Calculated properties

## sodium magnesium gallium sulfide NaMg6GaS8 (space group Fm-3m), carriers: electrons, per-atom: 0.05
r2SCAN results
Tc at 0.05 e/atom electron doping (r2SCAN): 4.8 K
r2SCAN-based critical temperature for superconductivity in anisotropic theory under n-type doping of 0.05 electrons per atom: 4.8 K
r2SCAN electron-phonon coupling constant λ at a doping of 0.05 electrons per atom: 0.64
logarithmic moment ω_log of the r2SCAN Eliashberg spectral function at a doping level of 0.05 e⁻/atom: 15.6 meV

## Bi2TeS2 (space group R3m), carriers: electrons, per-atom: 0.05
r2SCAN results
Tc at 0.05 e/atom electron doping (r2SCAN): 1.2 K
r2SCAN-based critical temperature for superconductivity in anisotropic theory under n-type doping of 0.05 electrons per atom: 1.4 K
r2SCAN electron-phonon coupling constant λ at a doping of 0.05 electrons per atom: 0.57
logarithmic moment ω_log of the r2SCAN Eliashberg spectral function at a doping level of 0.05 e⁻/atom: 6.9 meV

## lead scandium selenide PbSc2Se4 (space group P2/m), carriers: electrons, per-atom: 0.05
r2SCAN results
Tc at 0.05 e/atom electron doping (r2SCAN): 0.7 K
r2SCAN-based critical temperature for superconductivity in anisotropic theory under n-type doping of 0.05 electrons per atom: 2.3 K
r2SCAN electron-phonon coupling constant λ at a doping of 0.05 electrons per atom: 0.44
logarithmic moment ω_log of the r2SCAN Eliashberg spectral function at a doping level of 0.05 e⁻/atom: 11.4 meV

## tungsten molybdenum selenide WMoSe4 (space group P-6m2), carriers: electrons, per-atom: 0.05
r2SCAN results
Tc at 0.05 e/atom electron doping (r2SCAN): 1.0 K
r2SCAN-based critical temperature for superconductivity in anisotropic theory under n-type doping of 0.05 electrons per atom: 1.0 K
r2SCAN electron-phonon coupling constant λ at a doping of 0.05 electrons per atom: 0.43
logarithmic moment ω_log of the r2SCAN Eliashberg spectral function at a doping level of 0.05 e⁻/atom: 14.9 meV

## calcium tantalum niobium oxide CaTaNbO4 (space group Pmc2_1), carriers: electrons, per-atom: 0.05
r2SCAN results
Tc at 0.05 e/atom electron doping (r2SCAN): 3.5 K
r2SCAN-based critical temperature for superconductivity in anisotropic theory under n-type doping of 0.05 electrons per atom: 3.5 K
r2SCAN electron-phonon coupling constant λ at a doping of 0.05 electrons per atom: 0.58
logarithmic moment ω_log of the r2SCAN Eliashberg spectral function at a doping level of 0.05 e⁻/atom: 17.8 meV

## strontium calcium tin oxide SrCaSn2O6 (space group R-3), carriers: electrons, per-atom: 0.05
r2SCAN results
Tc at 0.05 e/atom electron doping (r2SCAN): 8.4 K
r2SCAN-based critical temperature for superconductivity in anisotropic theory under n-type doping of 0.05 electrons per atom: 9.9 K
logarithmic moment ω_log of the r2SCAN Eliashberg spectral function at a doping level of 0.05 e⁻/atom: 19.8 meV

## DyBiO2Cl2 (space group P4mm), carriers: electrons, per-atom: 0.05
r2SCAN results
Tc at 0.05 e/atom electron doping (r2SCAN): 1.7 K
r2SCAN-based critical temperature for superconductivity in anisotropic theory under n-type doping of 0.05 electrons per atom: 1.7 K
r2SCAN electron-phonon coupling constant λ at a doping of 0.05 electrons per atom: 0.50
logarithmic moment ω_log of the r2SCAN Eliashberg spectral function at a doping level of 0.05 e⁻/atom: 15.3 meV

## platinum tin sulfide PtSn3S8 (space group P-3m1), carriers: electrons, per-atom: 0.05
r2SCAN results
Tc at 0.05 e/atom electron doping (r2SCAN): 19.0 K
r2SCAN-based critical temperature for superconductivity in anisotropic theory under n-type doping of 0.05 electrons per atom: 21.9 K
r2SCAN electron-phonon coupling constant λ at a doping of 0.05 electrons per atom: 1.14
logarithmic moment ω_log of the r2SCAN Eliashberg spectral function at a doping level of 0.05 e⁻/atom: 18.5 meV